Simulation summary

r²SCAN+rVV10 predicts that a slab model of the monoclinic Hf0.5Zr0.5O2 (001) surface (P21/c, free-standing, 6 cation layers) (hafnium and zirconium occupying alternate planes, 4 H2O added to each face of the 27 Å² cell) (remark: not checked against measurements; some molecules are loosely bound and turn easily; sensitive to the arrangement of H) has an average Bader charge q(H2O) at sites with 1 nearest-neighbour cation on the face of lower vacuum level of 0.01 e. r²SCAN+rVV10 gives orthorhombic phosphorus (Cmce) (orthorhombic black phosphorus, a < c < b setting, relaxed (010)[101] shear) a Cauchy shear stress τ under 1.4% shear deformation of 0.05 GPa, a Cauchy shear stress τ under 3.5% shear deformation of 0.15 GPa, a Cauchy shear stress τ under 7% shear deformation of 0.36 GPa, a Cauchy shear stress τ under 10.5% shear deformation of 0.59 GPa, a Cauchy shear stress τ under 12.2% shear deformation of 0.66 GPa and a Cauchy shear stress τ under 14% shear deformation of 0.70 GPa. HSE06 on r²SCAN geometries predicts that an H atom (neighbours Zn at 1.75 Å (which has 4 O); nearest O at 2.53 and 2.64 Å; H at 0.922 Å) at an O vacancy holding two H (charge +1; as H2; the missing O was bonded to 2 Ga and 2 Zn; nearest metals Ga at 2.2 Å, Ga at 2.3 Å, Zn at 2.3 Å, Zn at 2.4 Å and Zn at 3.4 Å) in gallium zinc oxide (amorphous, 2 Ga per 1 Zn) (remark: not checked against measurements; a learned potential made the glass; this form is never the stable one in HSE06) has a ¹H isotropic hyperfine parameter a of 180 MHz, a ¹H HFCC (smallest-magnitude principal component) of 169 MHz, a ¹H hyperfine interaction along the principal axis of second-strongest coupling of 171 MHz and an A_max(¹H) (hyperfine principal value of largest magnitude) of 201 MHz. DFT (r2SCAN) gives a pair made of a Si antisite on the Hf site and a La substitutional on Hf in zircon-type hafnium orthosilicate (lowest-energy structure taken separately for each charge) (remark: the pair may not be bound; not checked against measurements) a lowest eigenvalue of the elastic dipole tensor in charge state -3, with the Fermi level at the VBM (positive for lattice expansion) of 39.4 eV, an intermediate principal value of the force dipole tensor (elastic dipole, positive for dilation of the crystal) in the -3 charge state, EF at the valence band top of 43.6 eV and a P_max(q = -3, EF = E_VBM), largest eigenvalue of the elastic dipole tensor (positive = expansion) of 47.8 eV. HSE06 ΔSCF on r²SCAN+rVV10 geometries gives a surface Hf atom (bonded to 6 O, and to F of the adsorbate; 3.7 Å below the adsorbate-free surface's top heavy atom) beside intact adsorbed MoF6 on amorphous HfO2 surface at a coverage of 6.7 F atoms per nm² (areal coverage of 0.84 per square nanometer) (remark: its lab check passed, but had no case like this; one small patch, and a learned potential made the glass; the surface is metastable, as it has a lower form; a bond of the surface opens; less sure for a transition metal in a compound) a binding energy offset of the hafnium 4f7/2 photoemission peak from the substrate's own peak of 0.29 eV. LAK on r²SCAN geometries predicts that an In atom (bonded to 6 O; 3.65 Å from the defect) at an O vacancy holding two H (charge 0; as two H on metals; the missing O was bonded to 3 In; nearest metals In at 1.8 Å, In at 2.3 Å, In at 2.4 Å, In at 3.1 Å and In at 3.3 Å) in indium zinc oxide (amorphous, 5 In per 1 Zn) (remark: such values missed their lab check, which had only other elements; a learned potential made the glass) has a C_Q (e²qQ/h) of ¹¹⁵In of 196 MHz. BEEF-vdW on rev-vdW-DF2 geometries gives an ordered monolayer of the carboxylic acid C12H25NO2 (R-COOH → RCOO* + ½ H2, R = 11-aminoundecyl) on bare Rh(111) (remark: not checked against measurements; a small difference, which magnifies errors) an incremental reaction energy per added molecule (4.02 → 4.60 nm⁻², negative if exothermic) of -0.5 eV and an incremental reaction energy per added molecule (4.60 → 5.36 nm⁻², negative if exothermic) of -2.3 eV. DFT (r2SCAN) predicts that a pair made of a Ga vacancy defect and a Mg substitutional on Ga in zinc blende gallium(III) phosphide (charge -2, atom: Ga with 4 P at 2.35 to 2.66 Å, 3.6 Å from the defect) has a ground-state q_Bader(Ga) of 0.78 e and a Bader charge difference Δq of Ga (defective minus pristine crystal) of -0.02 e. hybrid DFT (HSE06) gives a pair made of S at a substitutional site and Bi at a substitutional site in diamond cubic silicon (Fd-3m) (lowest-energy structure taken separately for each charge) a change in defect formation energy at -1.5% volumetric strain under hydrostatic deformation, charge state +1, Fermi level at the VBM of 117 meV, a change in defect formation energy at +1.5% volumetric strain under hydrostatic deformation, charge state +1, Fermi level at the VBM of -118 meV, a strain-induced change in formation energy of the defect in charge state +1 with the Fermi level at the valence band maximum, most favourable orientation, (001) biaxial strain of -2% of 260 meV, a strain-induced change in formation energy of the defect in charge state +1 with the Fermi level at the valence band maximum, most favourable orientation, (001) biaxial strain of +2% of -57 meV, a strain-induced shift in formation energy for the lowest-energy defect orientation, uniaxial stress along [110], -1% strain, q = +1, EF = E_VBM of 72 meV and a strain-induced shift in formation energy for the lowest-energy defect orientation, uniaxial stress along [110], +1% strain, q = +1, EF = E_VBM of -56 meV. HSE06 ΔSCF on r²SCAN geometries gives an O atom (of a hydroxyl; neighbours Ga at 1.99 Å (which has 5 O), Zn at 2.25 Å (4 O), In at 2.28 Å (6 O); H at 1.003 Å; 1.0 Å from the defect) at interstitial H (charge +1; as a hydroxyl; nearest metals Zn at 2.3 Å, In at 2.4 Å, Ga at 2.6 Å, In at 2.6 Å and Ga at 2.8 Å) in amorphous In-Ga-Zn oxide (In:Ga:Zn = 1:2:1) (remark: a learned potential made the glass; without the cell's charged background, about 0.2 eV higher per unit of positive charge) an O 1s binding energy relative to the average for oxygen in the defect-free film of 0.97 eV. ωB97M-V/SMD//B3LYP-D4 gives Ti–O bond cleavage in Ti(OH)3-OTi(OH)3 (TiO2 cluster model) by acetic acid in aqueous solution (microsolvated by 3 extra waters, 1 mol/L etchant, metal binds the entering ligand first) (remark: this method missed its lab check; no saddle was found, so a constrained structure stands in for it; includes the metal's uptake of water; the metal may hold too few waters; forms with a further bridge, which can be much lower, were left out) a ΔG(TS3, Ti–O cleavage) vs. separated reactants at 25 °C of 19.3 kJ/mol. ωB97M-V/SMD//B3LYP-D4 predicts that the aqueous cleavage of the Si-O bond of SiF3-OAl(OH)3⁻ (a cluster model of a silicate of Al) by F⁻ (3 further explicit waters, etchant at 1 mol/L, associative path) (remark: this method missed its lab check; continuum solvation is poor at so high a charge; includes the metal's uptake of water; the metal may hold too few waters; forms with a further bridge, which can be much lower, were left out) has an electronic complexation energy (reactant complex minus separated reactants) of -44.3 kJ/mol, an electronic energy of the first saddle point (Si–F bond formation) measured from the separated reactants of -38.6 kJ/mol, an electronic energy of the first intermediate (adduct) relative to the separated reactants of -85.2 kJ/mol, an electronic energy change from the separated reactants to the second transition state, in which a new Si–O bond is formed of -54.9 kJ/mol, an electronic energy of the second intermediate (adduct) relative to the isolated reactants of -62.1 kJ/mol and a ΔE‡ of TS3 for 2 H transfers, measured from the separated reactants of -27.3 kJ/mol. DD-r²SCAN predicts that a pair made of H in an interstitial position and a Si vacancy defect in α-quartz silicon dioxide (total spin moment of 1 μB in the -2 charge state and 0 μB in the -3 charge state, with a metastable structure in the -3 charge state) (remark: one charge is never the lowest (negative U); an unsure charge correction; the carrier changes its orbital on the way; one vibration describes it poorly; such barriers missed their lab check, and real ones can be far lower) has a height of the crossing point above the initial-state minimum in the configuration coordinate diagram, electron capture at q = -2 of 0.05 eV and a Marcus electron-capture barrier, q = -2 of 0.06 eV. HSE06-D3(BJ) on r²SCAN+rVV10 geometries gives a bilayer of H-MoSeTe (Se-Mo-Te from the bottom) sliding from AbA BcB to AbA CaC stacking (sites lettered from the bottom, anions in capitals) (remark: not checked against measurements) a change in the electrostatic potential step (top vacuum minus bottom vacuum) of 98.9 mV and a half the magnitude of the change in 2D out-of-plane polarization on switching of 0.438 pC/m. hybrid DFT (HSE06) gives a pair made of a Mg substitutional on Zn and a Li substitutional on Zn in monoclinic IGZO (P2/m) (Ga and Zn ordered in rows, charge +1, spin 1, about Cs symmetry, nucleus: O with 1 Li at 1.92 Å and 3 In at 2.14 to 2.15 Å, 2.84 Å from the atom with the most spin) a ¹⁷O hyperfine coupling (Axx + Ayy + Azz)/3 of -5.82 MHz, a uniaxial hyperfine constant b of the oxygen-17 nucleus (A∥ = a + 2b) of 3.14 MHz, an electric quadrupole interaction constant eQV_zz/h of O-17 of 2.47 MHz, a quadrupole asymmetry parameter of 0.21, a net spin within the atom's Voronoi cell of 0.068 electrons and a net s-electron spin within the atom's projector augmented-wave sphere of 0.002 electrons. DFT (PBEsol) gives randomly distributed S_Si substitutional defects in orthorhombic nickel monosilicide (Pnma) (12% of Si sites, equivalent to 6.2 per 100 total lattice sites) a typical dNN(S–S) of 3.23 Å, a typical distance d(S–Si) to the closest Si atom of 2.74 Å, a typical distance d(S–Ni) to the closest Ni atom of 2.20 Å, a typical dNN(Si–Si) of 2.64 Å, a typical distance d(Si–Ni) to the closest Ni atom of 2.27 Å and a typical dNN(Ni–Ni) of 2.62 Å. DFT (r2SCAN) predicts that a pair made of a W substitutional on In and an Al substitutional on In in bixbyite indium sesquioxide (Ia-3) (charge +3, C1 symmetry, further mode above the host's phonon bands: the highest of 3, largest on an O with 1 W, 2 In, 4 O and 1 Al as neighbours) has a vibrational frequency in the harmonic approximation of 795 cm-1. DFT (r2SCAN) gives an O atom (bonded to 3 Ga at 1.83 to 1.89 Å) (the 2nd highest in coupling of 3 such) in amorphous Ga2O3 (quenched sample no. 6, free of defects) (remark: such values missed their lab check; a learned potential made the glass) a ¹⁷O quadrupolar coupling constant C_Q of 6.26 MHz and a η (EFG) of 0.09. TASK predicts that orthorhombic Ir1 Ta1 (Pmma) (remark: not checked against measurements; the lattice has imaginary phonons at 295 K in one or more functionals) has a ballistic conductance per unit area across the (111) plane of 0.954 ×10¹⁵ S/m² and a direction-averaged specific Sharvin conductance of 0.836 ×10¹⁵ S/m². DFT (r2SCAN) gives vacancy-mediated migration of Ta in cubic ruthenium monosilicide (Pm-3m) (substitutional on the Si site, paired with V_Si) (remark: not checked against measurements; activation energies built on it missed their lab check) a 3D migration barrier of 4.63 eV and a highest saddle-point energy for solute jumps, relative to the most stable solute–vacancy pair of 4.63 eV. RPBE ΔSCF on r²SCAN+rVV10 geometries gives a surface Cu atom (bonded to 9 Cu, and to Si of the adsorbate; level with the adsorbate-free surface's top heavy atom; one of 2 alike) beside reacted SiH3(OH) (split into H3OSi (on Cu) and H (on Cu)) on clean Cu(111) surface (areal coverage of 1.14 per square nanometer) (remark: its lab check passed, but had no case like this; other products may be lower) a Cu 2p3/2 BE (vs. EF, one-point calibration to experiment) of 932.86 eV and a binding energy offset of the copper 2p3/2 photoemission peak from the substrate's own peak of 0.05 eV. optB88-vdW//rev-vdW-DF2 gives the reaction Ti(CH3)2Cp2* + H* → Ti(CH3)Cp2* + CH4* on Si/Ti-terminated C54-TiSi2(131) (axes a < b < c) (remark: the same calculation in rev-vdW-DF2 missed its lab check; only an estimate, as no saddle converged) an Ea relative to separately adsorbed reactants of 1.05 eV. hybrid DFT (HSE06) predicts that a Te substitutional on Se in triclinic ordered GeSe0.75S0.25 (P-1) (chemically ordered alloy, 2i site, 3 Ge neighbors, mean bond length 2.56 Å) has a shortest Te–Ge bond length, q = 0 of 2.71 Å and a Te displacement from the ideal lattice site, charge state 0 of 0.12 Å. r²SCAN+rVV10 predicts that the etch step (*Ge)SiCl3 + H2O(g) → *GeH + SiCl3(OH)(g) (H2O breaking the last Si-Ge back bond) on Ge(111), with one H on each top Ge atom (1.25 nm² cell) has a Si-O distance at the transition state (a bond that the reaction forms) of 1.76 Å, a Ge-H distance at the transition state (a bond that the reaction forms) of 2.07 Å, a scissile O–H bond length in the transition structure of 1.05 Å, a scissile Si–Ge bond length in the transition structure of 3.16 Å and a TS imag. freq. (lower limit) of 297 cm-1. PBEsol on rescaled r²SCAN geometries gives an isolated 1.3 nm thick (0001) slab of hexagonal tantalum mononitride (P-6m2) (conduction along [1-100] at 300 K, ordered array of 6.7 oxygen adatoms per nm² on the upper face of 9 atomic layers ending in tantalum on both sides) (remark: not checked against measurements; a slightly lower magnetic state may exist; for the clean film: functionals differ widely on its moments) a ballistic conductance normalized to the clean-film value in the same crystallographic direction of 0.893. harmonic transition-state theory on RPBE//rev-vdW-DF2 predicts that the reaction Cu(hfac)2* → Cu(hfac)* + hfac* on Al-terminated θ-CuAl2(001) precovered with 21.9 Cu per nm² (1.83 nm² cell, hfac: hexafluoroacetylacetonate) (remark: the surface itself rearranges; counts from the reactant's rearranged layer; the layer is metastable; only an estimate, as no saddle converged; may be too fast, as any rise to the separated fragments isn't counted) has a log10 of the reactive sticking coefficient at 300 °C of -7.7. LDA on rescaled PBEsol geometries predicts that the non-close-packed step running along [11-2] on the (111) surface of cubic platinum (Fm-3m) (obtained from the unreconstructed stepped (354) surface with single-layer steps and 11.1 Å terraces) (remark: the same calculation in r2SCAN+rVV10 missed its lab check) has a step energy per repeat unit along the edge of 778 meV and a step line energy of 162.8 meV/Å. DFT (r2SCAN) gives an O atom (neighbours Ga at 1.87 Å (which has 4 O), Zn at 1.90 Å (4 O), Zn at 2.03 Å (4 O); 3.64 Å from the defect) at an O vacancy (charge 0; the missing O was bonded to 1 Ga and 2 Zn; nearest metals Zn at 1.3 Å, Ga at 1.6 Å, Zn at 2.2 Å, Zn at 3.4 Å and Ga at 3.4 Å) in gallium zinc oxide (amorphous, 1 Ga per 2 Zn) (remark: such values missed their lab check; a learned potential made the glass) a ¹⁷O quadrupolar coupling constant C_Q of 4.46 MHz and a η (EFG) of 0.51. optB88-vdW//rev-vdW-DF2 predicts that Si2H6(ads) → 2 SiH3(ads) on TaSi2(10-12) (Si-terminated) with a preadsorbed I coverage of 6.5 nm⁻² (surface cell area 1.53 nm²) (remark: the same calculation in rev-vdW-DF2 missed its lab check on clean surfaces' barriers; the surface itself rearranges; an adsorbed state may be short-lived; the layer rearranges into a higher form than its reference, and a lower one may exist; the search may have missed a lower arrangement of the layer; no saddle, and the path may rise further) has an activation energy along the proposed path, from the adsorbed reactant of 1.87 eV. TASK gives interstitial H near the interface of Al2O3 on In-terminated InP(001) (9.1 Å into the InP from interface 1, the upper cation-terminated (001) face of InP against Al2O3, bonded to 1 P at charge +1, bonded to 1 In at charge -1) (remark: one site in one model; a metastable level in HSE06; the same calculation in HSE06 missed its lab check) a thermodynamic charge-state transition energy (+1/0) from the valence band top of InP of 1.45 eV. harmonic transition-state theory on optB88-vdW//rev-vdW-DF2 gives SiH2Br2(ads) → SiH2Br(ads) + Br(ads) on tetragonal MoSi2(110) (Mo/Si termination) (remark: the same calculation in rev-vdW-DF2 missed its lab check on barriers; it probably has a faster way to split; the saddle is mainly another motion than the bond's breaking) a log₁₀ of the forward rate constant kf (s⁻¹) at 200 °C of 10.0, a log₁₀ of the forward rate constant kf (s⁻¹) at 300 °C of 10.4, a log₁₀ of the forward rate constant kf (s⁻¹) at 400 °C of 10.7, a log10 of the reverse reaction rate per site in s⁻¹ at unit coverages and 300 °C of 8.0 and a log10 of the reactive sticking coefficient at 300 °C of 0.0. DFT (r2SCAN) predicts that an O atom (bonded to 3 Ga; 3.88 Å from the defect) at an O vacancy holding one H (charge +1; as H on metal; the missing O was bonded to 1 Ga and 2 Zn; nearest metals Zn at 2.0 Å, Ga at 2.1 Å, Zn at 2.3 Å, Ga at 2.9 Å and Ga at 3.2 Å) in gallium zinc oxide (amorphous, 1 Ga per 1 Zn) (remark: such values missed their lab check; a learned potential made the glass) has a ¹⁷O quadrupolar coupling constant C_Q of 5.36 MHz and a η (EFG) of 0.45.